Calculated properties

[TASK] C interstitial near the nitrided SiO2/4H-SiC interface on the polar (0001) and (000-1) faces, 5.6 Å into the amorphous SiO2 from interface 2, the C face, (000-1), of 4H-SiC against nitrided SiO2, bonded to 2 O + 1 Si at charge +2, bonded to 1 O + 2 Si at charge -2 (remark: one site in one model; one charge is only metastable; includes a wider rearrangement of the stack; the same calculation in HSE06 missed its lab check): thermodynamic transition level ε(+1/0) relative to the 4H-SiC valence band maximum = -0.54 eV